r²SCAN predicts that BaPu(PO4)2 in C2/m has a modulus of the Pu atomic spin moment with SO coupling of 3.37 Bohr magnetons and a net μ_spin (SOC) of 3.85 μB per formula unit. r²SCAN predicts that NiAu3 in I4/mmm has a modulus of the Ni atomic spin moment with SO coupling of 0.42 Bohr magnetons.